Simulation summary

* CH3CH(CH3)OH* decomposition to CH3CH(CH3)O* + H* over Ru(0001) in the presence of coadsorbed ethylcyclopentadienyl (EtCp) at 1.9 nm⁻², 1.59 nm² cell: r2SCAN+rVV10//rev-vdW-DF2 (remark: the same calculation in rev-vdW-DF2 missed its lab check on clean surfaces' barriers) activation barrier from the adsorbed reactant 0.51 eV